First-principles data

Compound  Symmetry  Case  Method  Remark  Result
a-InGaZnO4  -  O atom (neighbours Ga at 1.87 Å (which has 4 O), Ga at 1.90 Å (4 O), In at 2.13 Å (5 O); 2.42 Å from the defect) at an O vacancy (charge +2; the missing O was bonded to 3 In and 1 Ga; nearest metals In at 2.2 Å, Ga at 2.4 Å, In at 2.4 Å, In at 2.6 Å and Ga at 3.4 Å)  DFT-r2SCAN  not checked against measurements; a learned potential made the glass; without the cell's charged background, about 0.2 eV higher per unit of positive charge; with the core hole its sign may differ  ΔE_B(O 1s, initial state) with respect to the pristine-film O average 1.10 eV; O 1s binding energy shift in the initial-state approximation, relative to the same atom without the defect 0.66 eV
aqueous cleavage of the Si-B bond of SiH2(OH)-BH3⁻ (a cluster model of boron-doped silicon) by HF2⁻  -  3 further explicit waters, etchant at 1 mol/L, direct path with no adduct  ωB97M-V/SMD//B3LYP-D4  this method missed its lab check; continuum solvation is poor at so high a charge  reactant complex (RC) electronic energy relative to infinitely separated reactants -34.4 kJ/mol; electronic energy of the first transition state relative to the separated reactants (H transfer) 56.6 kJ/mol; electronic energy of the intermediate relative to the separated reactants (with the bond whole) -14.5 kJ/mol; electronic energy of the second transition state relative to the separated reactants (Si-F forms and Si-B breaks) -1.4 kJ/mol; electronic energy of the product complex relative to the isolated reactants -163.9 kJ/mol
gas-phase dissociative ionization e⁻ + n-C6H14 → CH3CH2CHCH2CH2CH3 + H⁺ + 2 e⁻  -  parent molecule: hexane  B2GP-PLYP-D3(BJ)//ωB97X-D3(BJ)  this method's mean absolute error is over its lab check's limit  0 K thermochemical limit for the reaction 17.67 eV
amorphous SiO2 surface bearing 4.1 OH per square nanometer  -  etch step (*O)SiCl3 + HCl(g) + H2O(g) → *OH + H2O(g) + SiCl4(g) (HCl breaking the last Si-O back bond, with H2O as the proton's relay; once the site has reacted with 2 HCl), at the Si that starts bonded to O at 1.61, Cl at 2.01, Cl at 2.03 and Cl at 2.04 Å, whose 1.61 Å bond breaks, 1.45 nm² cell  r2SCAN+rVV10  this method missed its lab check on barriers; one patch of a glass that a learned potential made; one site of one small amorphous model; the surface is metastable, as it has a lower form  barrier height relative to the separated reactants 0.10 eV; reverse barrier from the adsorbed products 0.52 eV
H-passivated Si(100)-2×1 surface made up of H–Si–Si–H dimers  -  band of the antisymmetric deformation of CH3 bonded to C (2 modes per cell) at the reacting site after the step Si-H* + Si(nPr)Cl3 → Si-Si(nPr)Cl2* + HCl, 1.2 nm² cell  rev-vdW-DF2  the product may have lower forms  intensity-weighted centroid of the harmonic frequencies 1442 1/cm
CH3CH2CH3(ads) → CH3CHCH3(ads) + H(ads) on Si-terminated tetragonal WSi2(112)  -  -  r2SCAN+rVV10//rev-vdW-DF2  the same calculation in rev-vdW-DF2 missed its lab check  activation energy (E_a) relative to the adsorbed reactant state 1.28 eV; apparent activation barrier, referenced to the gas-phase reactant 0.96 eV
reaction Pt(CH3)3(Cp)* → Pt(CH3)3* + (Cp)* on Si-terminated PtSi(011) (axes b < a < c)  -  -  r2SCAN+rVV10//rev-vdW-DF2  this method puts whole depositions too far uphill  surface reaction energy ΔE, each adsorbate in its own cell -2.26 eV
gaseous Zr(NMe2)3(hfac)  -  hfac: hexafluoroacetylacetonato  PBE0-D3(BJ)  -  molecular dipole 1.31 D; HOMO eigenvalue -6.12 eV; calculated energy difference between the LUMO and the HOMO 3.35 eV; E_ZPVE 817.7 kJ/mol; standard-state entropy at 298 K 774 J/(mol K); harmonic frequency of the mode with the highest IR intensity 1240 1/cm
Si(OH)(CH3)2(OSiH3) + H2O reaction yielding Si(OH)2(CH3)2 + SiH3(OH) in water  -  undissociated molecules at 1 mol/L in pure water, no explicit solvent  DLPNO-CCSD(T)/CBS//B3LYP-D4 plus ωB97M-V/SMD solvation  checked against only a few measurements  free energy of reaction ΔG_r (T = 25 °C) 8.8 kJ/mol
zinc-blende SiGe  -  point defect N_{Si}, an ordered alloy, net spin 1 μB at charge 0 and 0 μB at charge -1, in a metastable form at charge -1  DFT-HSE06  the same atoms are lower as another defect; such values missed their lab check  relaxation energy in charge state 0, from the equilibrium geometry of charge state -1 0.04 eV; Huang–Rhys factor S for relaxation in charge state 0 from the geometry of charge state -1 1.4; effective phonon energy ħΩ in charge state 0, along the 0/-1 configuration coordinate 26 meV; relaxation energy in charge state -1, from the equilibrium geometry of charge state 0 0.04 eV; Huang–Rhys factor S for relaxation in charge state -1 from the geometry of charge state 0 1.3; effective phonon energy ħΩ in charge state -1, along the 0/-1 configuration coordinate 26 meV
the gas-phase ion-pair formation e⁻ + YI2(OH) → YI2⁺ + OH⁻ + e⁻  -  -  B2GP-PLYP-D3(BJ)//ωB97X-D3(BJ)  not checked against measurements  0 K thermochemical limit for the reaction 10.20 eV
gaseous SiH3(OMe)⁺  -  doublet, cation of: methoxysilane  ωB97X-D3(BJ)  -  Hirshfeld charge q(Si) 0.56 e; min. Hirshfeld charge, single terminal H on central Si -0.02 e; maximum partial charge (Hirshfeld) of any monatomic H ligand on the central Si 0.00 e; Hirshfeld (stockholder) charge of coordinated methoxide 0.47 e; Hirshfeld spin population ρ_spin(Si) 0.03; lowest net Hirshfeld spin on a single-atom hydrogen ligand of the silicon center 0.00
B2 CaCd  Pm-3m  r2SCAN structure  r2SCAN + Boltzmann transport with a constant mean free path  this method missed its lab check; the bands' parts of the mean Hall coefficient nearly cancel, so unequal scattering could change even its sign  single-band carrier concentration at 295 K from the absolute value of the mean R_H 13.3 ×10²² cm⁻³; Hall mobility per nm of mean free path at 295 K 0.444 cm² V⁻¹ s⁻¹
gas-phase reaction Li(MeCp) → Li + MeCp  -  -  PBE0-D3(BJ)  -  shortest Li-C bond length to the leaving ligand in the reactant 2.076 angstrom; d_max(Li-C) to the leaving ligand in the reactant 2.100 angstrom; sum of Wiberg-Mayer bond orders to the leaving ligand 0.25; Q_Bader(L), L = leaving ligand, reactant geometry -0.87 e; ΔE_elec for dissociation into unrelaxed fragments 357 kJ/mol
gaseous W(CH3O)Cl4  -  -  ωB97M-V//ωB97X-D3(BJ)  -  lowest-energy spin multiplicity 2
SiC  P63mc  P on C's site at the single Shockley stacking fault (4,2) on (0001), 6H polytype, Zhdanov numbers counted towards the Si face, charge +1  HSE06 on r2SCAN geometries  not checked against measurements  dopant segregation energy at the site closest to the fault plane, taken from the side of the polar fault with the lower dopant energy, negative values meaning segregation is favored 0.079 eV; minimum segregation energy over sites near the planar fault, for the side of the polar fault on which the defect has the lower energy, negative if bound to the fault -0.038 eV